First-principles data

Na2CdSiSe4 in No. 121 by r2SCAN+rVV10 → rise of pressure for each kelvin at fixed volume and 300 K by r2SCAN 2.52 MPa/K, adiabatic warming under pressure at 300 K by r2SCAN with dispersion forces 14.5 K/GPa
PbBi2S4 in No. 166 by r2SCAN, of the electrons alone, at long wavelengths → birefringence 0.689, refractive index 3.494
α-CaAlF5 in No. 15 by r2SCAN+rVV10 → net moment 0.0 μB/atom
KMg3Pt2 in No. 191 by r2SCAN+rVV10 → share of sunlight that a flat surface absorbs 34 %, mean absorption of a small sphere in water from 400 to 700 nm 34.5 μm² per μm³
alpha-CdSO4 by HSE06 → theoretical least direct gap 5.44 eV
Tl3NbO4 in No. 150 by r2SCAN → energy of formation -1.7 eV/atom
AgI in No. 216 by an optimally tuned hybrid with spin-orbit coupling → theoretical band gap 3.0 eV; vs experiment: band gap = 2.8 eV (zincblende)
BaCaSn in Pnma, gap: own, wavelength: 589, thickness: 500 by r2SCAN+rVV10 → theoretical height of the onset of absorption above the band gap 0.05 eV, theoretical Kane energy of the transition across the least direct gap 1.38 eV, spread of the onset of absorption between polarisations 0.46 eV, absorption coefficient at 589 nm 41.61 per μm, limiting solar efficiency of a film 500 nm thick 13.2 %, refractive index at 589 nm 3.60
Ti2MoB2 in No. 65 by PBEsol → logarithmic mean energy of the phonons that couple 27.6 meV, London penetration depth without defects 41 nm, coherence length without defects 561 nm, spread of the superconducting gap over the Fermi surface 76 %, product of λ and the phonons' mean square energy 507 meV², thermodynamic critical field at 0 K 11 mT
Bi3ScO6 in No. 148 by r2SCAN, of the electrons alone, at long wavelengths → refractive index 2.333, birefringence 0.107
BaMgTe2 in No. 140 by r2SCAN+rVV10 → volume 33 Å³/atom
Li3PtSi in No. 160 by PBE → density 5.83 g/cm³, energy above competing phases -54 meV/atom, cohesive energy 3.59 eV/atom, states at Fermi level 0.17 per eV per atom
HgTi2Si2N5 in No. 164 by r2SCAN+rVV10 → theoretical band gap 0.0 eV
KSmCu2As2 in P-3m1 by r2SCAN → density 5.81 g/cm³, energy above competing phases -14 meV/atom, states at Fermi level 0.16 per eV per atom
Ca2Pd2Be in No. 71 by r2SCAN → volume 20 Å³/atom
Y2ON in No. 187 by r2SCAN → density 5.16 g/cm³, energy above competing phases 190 meV/atom, cohesive energy 6.39 eV/atom